GeSi<sub>5</sub>C<sub>6</sub> in P-4m2; PET-MAD-S 1.6 (machine-learned potential); Hill-averaged shear modulus G<sub>H</sub> 171.3 GPa; Young's modulus E in the Hill approximation 400.7 GPa; c<sub>11</sub> 466.4 GPa; c<sub>12</sub> 16.72 GPa; c<sub>13</sub> 125.0 GPa; c<sub>33</sub> 351.3 GPa
Pt6AlIn in I4/mmm; AM05; theoretical VBM–CBM gap 0.0 eV
Mg<sub>2</sub>SnS<sub>2</sub>Te in P3m1; PBEsol; volume per atom 22 Å³ per atom
CrRu<sub>2</sub>MgZn in Pmmn, (100) plane strained biaxially by +1.5%; HSE06; theoretical VBM–CBM gap 0.0 eV
La<sub>2</sub>Mn<sub>2</sub>CGa<sub>2</sub> in C2/m; PET-OMat-S (machine-learned potential); bulk modulus 58 GPa
Ir<sub>3</sub>NiSi<sub>2</sub> in I-42d; r2SCAN; density 13.44 g/cc; average nearest-neighbor distance 2.387 Å; length of lattice vector a 5.560 Å; c lattice constant 11.06 Å
Au<sub>2</sub>InSn in Pmmn, P21/m symmetry prior to optimization; r2SCAN; density of states within about 0.2 eV of the Fermi energy 0.307 states/eV per atom; relative energy E<sub>rel</sub> (reference: Pmmn structure) 0.00 meV atom⁻¹
BiSb<sub>3</sub>P<sub>4</sub>O<sub>4</sub> in P1; rVV10; lowest zone-center optical phonon frequency (negative if imaginary) 46.11 cm⁻¹
Hg2MgSTe2 in I-4m2, -0.5% biaxial strain in the (110) plane; GAM; strain energy 0.243 meV atom⁻¹; direction-averaged in-plane stress σ<sub>ip</sub> (positive for tension) -0.183 GPa
Mg<sub>2</sub>Zn<sub>5</sub>Se<sub>2</sub>Te<sub>5</sub> in R3m; PBEsol; volume per atom 28 Å³ per atom
O in P42/mnm; LDA+SOC; largest atomic spin magnetic moment 0.802 μ_B; maximum absolute local orbital moment 0.001 μ_B
Pt3NiTe8 in R-3m, on the lattice of Pt3NiSe8; HSE06+D3(BJ); theoretical VBM–CBM gap 0.0 eV
lutetium polonide in R-3m; PBEsol; E<sub>form</sub> -0.7 eV per atom
ScBi<sub>3</sub>Ti<sub>2</sub>O<sub>9</sub> in C2/m; PBEsol; volume per atom 13 Å³ per atom
TaGeSb in P4/nmm; r2SCAN; E<sub>form</sub> -0.2 eV per atom
FeNi<sub>9</sub>Cu<sub>2</sub> in P4/mmm; PET-OMat-S (machine-learned potential); E<sub>form</sub> 0.0 eV per atom
Rh<sub>4</sub>Co<sub>6</sub>NiRu in P-1; HSE06; net spin moment 1.6 μB/atom
Mn<sub>2</sub>CdGa in P4/mmm; PBEsol (remark: doubtful); density 8.352 g/cc
LaLuCu<sub>2</sub>O<sub>6</sub> in R32; sX-LDA; theoretical VBM–CBM gap 0.0 eV
C<sub>48</sub>H<sub>20</sub>I<sub>4</sub> in P-1; DD-RSH-CAM; theoretical VBM–CBM gap 3.4 eV
MnB<sub>2</sub>GeO<sub>6</sub> in R-3, FM state; PBEsol; Hill-averaged shear modulus G<sub>H</sub> 78.28 GPa; Young's modulus E in the Hill approximation 202.5 GPa; c<sub>11</sub> 363.7 GPa; c<sub>12</sub> 125.9 GPa; c<sub>13</sub> 92.18 GPa; c<sub>33</sub> 198.9 GPa
C<sub>9</sub>H<sub>11</sub>ClN<sub>2</sub>O in P-1, 0.5 GPa; SCAN+rVV10 (remark: doubtful); CBM effective mass 4.99 m_0
Cd4ZnHgSe5Te in Cm; HLE16; theoretical E<sub>g</sub>^dir 1.150 eV
YB6 in Pm-3m; MVS; theoretical VBM–CBM gap 0.0 eV
AlTaNi<sub>2</sub> in P4/mmm; r2SCAN; density of states within about 0.2 eV of the Fermi energy 0.635 states/eV per atom; ⟨v<sub>F</sub>⟩ 5.057 10⁵ m/s; Hill-averaged shear modulus G<sub>H</sub> 85.02 GPa; Young's modulus E in the Hill approximation 223.6 GPa; c<sub>11</sub> 266.8 GPa; c<sub>12</sub> 174.3 GPa
NbRu<sub>5</sub>Al<sub>4</sub> in P4/mmm, 5 GPa; LDA; density of states within about 0.2 eV of the Fermi energy 0.618 states/eV per atom
LaAu<sub>3</sub>Al<sub>2</sub> in P6/mmm; HSE06; density of states within about 0.2 eV of the Fermi energy 0.361 states/eV per atom
Ga<sub>2</sub>InB<sub>2</sub>As<sub>5</sub> in Imm2; HSE06; theoretical E<sub>g</sub>^dir 0.655 eV
Ir<sub>2</sub>NbGe<sub>2</sub> in I4/mmm; r2SCAN; E<sub>form</sub> -0.1 eV per atom
Mg<sub>3</sub>Zn<sub>3</sub>Se<sub>5</sub>Te in P3m1; LDA; volume per atom 25 Å³ per atom
zinc monoselenide in P6<sub>3</sub>mc, under uniaxial strain of -0.8% in the [11-20] direction; PET-MAD-S 1.6+D3(BJ) (machine-learned potential); strain energy 0.403 meV atom⁻¹; σ (uniaxial, tension positive) -0.704 GPa
Ti3Cr2C2N3 in I4mm; PBEsol; density of states within about 0.2 eV of the Fermi energy 0.512 states/eV per atom; spin polarization P close to the Fermi level 16.19 %; largest atomic spin magnetic moment 2.302 μ_B